Simulation summary

Compound	Symmetry	Method	Result
Ba<sub>2</sub>CaGa<sub>2</sub>As<sub>4</sub>	C2/m, No. 12	r²SCAN+rVV10	band centre from the valence band top (filled shells, As 4s) -10.24 eV; electrons per atom (filled shells, As 4p) 4.3; band centre from the valence band top (filled shells, As 4p) -2.20 eV
Rb<sub>2</sub>Pu<sub>2</sub>TiS<sub>6</sub>	C2/m, No. 12	r²SCAN+rVV10	band centre from the valence band top (filled shells, Ti 3d) -3.57 eV; electrons per atom (filled shells, S 3p) 4.7; band centre from the valence band top (filled shells, S 3p) -3.14 eV